Simulation summary

According to OFR2, La4GeAsSe2 in P2/m, no. 10 has a density of states within about 0.2 eV of the Fermi energy of 0.284 states/eV per atom.